First-principles data

Hf2Zr8MnSb5 (space group I422) | r2SCAN | elongation of the equilibrium shape 1.01 | flatness of the equilibrium shape 1 | share of the equilibrium shape on its main form of face 19 % | mean surface energy of the equilibrium shape 1.51 J/m² | formation energy of a 5 nm particle -0.427 eV per atom | sphericity of the equilibrium shape 0.97
cubic perovskite BaNbO3 (space group Pm-3m) | r2SCAN | elongation of the equilibrium shape 1 | flatness of the equilibrium shape 1 | share of the equilibrium shape on its main form of face 41 % | mean surface energy of the equilibrium shape 1.391 J/m² | formation energy of a 5 nm particle -2.967 eV per atom | sphericity of the equilibrium shape 0.96
Ni2MnTe3 (space group P21/m) | r2SCAN+rVV10 | elongation of the equilibrium shape 1.11 | flatness of the equilibrium shape 2.75 | share of the equilibrium shape on its main form of face 44 % | mean surface energy of the equilibrium shape 0.41 J/m² | formation energy of a 5 nm particle -0.192 eV per atom | sphericity of the equilibrium shape 0.78
InHf4N3 (space group P63/mmc) | r2SCAN | elongation of the equilibrium shape 1.03 | flatness of the equilibrium shape 1 | mean surface energy of the equilibrium shape 1.86 J/m² | formation energy of a 5 nm particle -1.310 eV per atom | sphericity of the equilibrium shape 0.94
Nb2W5 (space group R-3m) | r2SCAN | elongation of the equilibrium shape 1.01 | flatness of the equilibrium shape 1 | mean surface energy of the equilibrium shape 3.33 J/m² | formation energy of a 5 nm particle 0.374 eV per atom | sphericity of the equilibrium shape 0.95
Ti2P5O16 (space group P2/c) | r2SCAN | elongation of the equilibrium shape 1.08 | flatness of the equilibrium shape 1.13 | share of the equilibrium shape on its main form of face 28 % | mean surface energy of the equilibrium shape 0.805 J/m² | formation energy of a 5 nm particle -2.490 eV per atom | sphericity of the equilibrium shape 0.90
HfGe (space group Pnma) | r2SCAN | elongation of the equilibrium shape 1.11 | flatness of the equilibrium shape 1.05 | share of the equilibrium shape on its main form of face 50 % | mean surface energy of the equilibrium shape 1.303 J/m² | formation energy of a 5 nm particle -0.489 eV per atom | sphericity of the equilibrium shape 0.88
dinickel boride (space group I4/mcm) | r2SCAN | elongation of the equilibrium shape 1 | flatness of the equilibrium shape 1 | mean surface energy of the equilibrium shape 2.46 J/m² | formation energy of a 5 nm particle -0.125 eV per atom | sphericity of the equilibrium shape 0.96
double perovskite tricalcium tungstate | r2SCAN+rVV10 | elongation of the equilibrium shape 1 | flatness of the equilibrium shape 1.058 | share of the equilibrium shape on its main form of face 19 % | mean surface energy of the equilibrium shape 1.35 J/m² | formation energy of a 5 nm particle -2.974 eV per atom | sphericity of the equilibrium shape 0.95
Zn2Sn2As3N (space group C2) | r2SCAN+rVV10 | elongation of the equilibrium shape 1.03 | flatness of the equilibrium shape 1.09 | share of the equilibrium shape on its main form of face 22 % | mean surface energy of the equilibrium shape 0.833 J/m² | formation energy of a 5 nm particle 0.003 eV per atom | sphericity of the equilibrium shape 0.95
Ni3O(OH)4 (space group P-3m1) | r2SCAN+U | elongation of the equilibrium shape 1 | flatness of the equilibrium shape 4.22 | share of the equilibrium shape on its main form of face 68 % | mean surface energy of the equilibrium shape 0.35 J/m² | formation energy of a 5 nm particle -1.131 eV per atom | sphericity of the equilibrium shape 0.66
AgMgF3 (space group R-3c) | r2SCAN | elongation of the equilibrium shape 1 | flatness of the equilibrium shape 1.06 | share of the equilibrium shape on its main form of face 40 % | mean surface energy of the equilibrium shape 0.68 J/m² | formation energy of a 5 nm particle -2.711 eV per atom | sphericity of the equilibrium shape 0.93
Gd2ZnBi4 (space group P-4m2) | r2SCAN+rVV10 (remark: with most of the surface rearranged) | elongation of the equilibrium shape 1.07 | flatness of the equilibrium shape 1 | mean surface energy of the equilibrium shape 0.793 J/m² | formation energy of a 5 nm particle -0.425 eV per atom | sphericity of the equilibrium shape 0.95
Tm4GaS3 (space group I4/mmm) | r2SCAN+rVV10 | elongation of the equilibrium shape 1.05 | flatness of the equilibrium shape 1 | mean surface energy of the equilibrium shape 1.02 J/m² | formation energy of a 5 nm particle -1.736 eV per atom | sphericity of the equilibrium shape 0.82 | share of the equilibrium shape on {001} 28.9 %
Ru2Ir3 (space group C2/c) | r2SCAN | elongation of the equilibrium shape 1 | flatness of the equilibrium shape 1.048 | mean surface energy of the equilibrium shape 2.87 J/m² | formation energy of a 5 nm particle 0.286 eV per atom | sphericity of the equilibrium shape 0.94
Ir3Ge4 (space group C2/m) | r2SCAN | elongation of the equilibrium shape 1.17 | flatness of the equilibrium shape 1.01 | share of the equilibrium shape on its main form of face 29.2 % | mean surface energy of the equilibrium shape 1.35 J/m² | formation energy of a 5 nm particle -0.100 eV per atom | sphericity of the equilibrium shape 0.94
Rh4Pt5 (space group I4/mmm) | r2SCAN | elongation of the equilibrium shape 1.01 | flatness of the equilibrium shape 1 | mean surface energy of the equilibrium shape 1.98 J/m² | formation energy of a 5 nm particle 0.210 eV per atom | sphericity of the equilibrium shape 0.93
Ba4IrO6 (space group R-3c) | r2SCAN | elongation of the equilibrium shape 1.345 | flatness of the equilibrium shape 1 | share of the equilibrium shape on its main form of face 39 % | mean surface energy of the equilibrium shape 0.78 J/m² | formation energy of a 5 nm particle -2.274 eV per atom | sphericity of the equilibrium shape 0.93
Li2FeI4 (space group P-42m) | r2SCAN+rVV10 | elongation of the equilibrium shape 1.59 | flatness of the equilibrium shape 1 | share of the equilibrium shape on its main form of face 43 % | mean surface energy of the equilibrium shape 0.20 J/m² | formation energy of a 5 nm particle -0.827 eV per atom | sphericity of the equilibrium shape 0.89
Sr4CaO5 (space group I4/m) | r2SCAN | elongation of the equilibrium shape 1 | flatness of the equilibrium shape 1.013 | share of the equilibrium shape on its main form of face 66 % | mean surface energy of the equilibrium shape 0.64 J/m² | formation energy of a 5 nm particle -2.907 eV per atom | sphericity of the equilibrium shape 0.81
Ba6AgIn3 (space group P21/m) | r2SCAN+rVV10 | elongation of the equilibrium shape 1.04 | flatness of the equilibrium shape 1.045 | share of the equilibrium shape on its main form of face 18 % | mean surface energy of the equilibrium shape 0.55 J/m² | formation energy of a 5 nm particle -0.228 eV per atom | sphericity of the equilibrium shape 0.96
HfTe (space group P4/nmm) | r2SCAN | elongation of the equilibrium shape 1 | flatness of the equilibrium shape 7.06 | share of the equilibrium shape on its main form of face 78 % | mean surface energy of the equilibrium shape 0.22 J/m² | formation energy of a 5 nm particle -0.702 eV per atom | sphericity of the equilibrium shape 0.53
Dy4S3Br (space group P63/mmc) | r2SCAN | elongation of the equilibrium shape 1 | flatness of the equilibrium shape 6.77 | share of the equilibrium shape on its main form of face 78 % | mean surface energy of the equilibrium shape 0.26 J/m² | formation energy of a 5 nm particle -1.904 eV per atom | share of the equilibrium shape on {0001} 77.5 %
barium manganese niobate (space group P-3m1) | r2SCAN | elongation of the equilibrium shape 1 | flatness of the equilibrium shape 1.18 | share of the equilibrium shape on its main form of face 50 % | mean surface energy of the equilibrium shape 0.97 J/m² | formation energy of a 5 nm particle -2.963 eV per atom | sphericity of the equilibrium shape 0.937